thermal ALD of NiSi on Ni/Si-terminated NiSi(111) from NiCp2, then SiH2I2, doses: 10 Pa for 2 s then 100 Pa for 10 s, with 5 s purges by a mean-field microkinetic model on r2SCAN+rVV10//rev-vdW-DF2 (worse than guessing on published processes) (remark: this model missed its lab check; the model has no sink for the precursor's carbon, so any that stays limits growth; some by-products' volatility is assumed; no growth of NiSi, with solid C favoured; that may be false, as this functional puts deposition too far uphill) => net Ni gain per ALD cycle at a substrate temperature of 300 °C 0.00 atoms/nm², net Si gain per ALD cycle at a substrate temperature of 300 °C 0.00 atoms/nm²